Simulation summary

Crystal & Space group & Case & Functional & Calculated electronic band gap [eV] \\
\hline
tetragonal Au$_{2}$Zn$_{2}$In & I4/mmm & (101) face, 10.7 Å film & BEEF-vdW & 0.00 \\
tetragonal Ti$_{3}$MoRh$_{2}$ & P4/mmm & (110) face, 4.4 Å film & HSE12s & 0.00 \\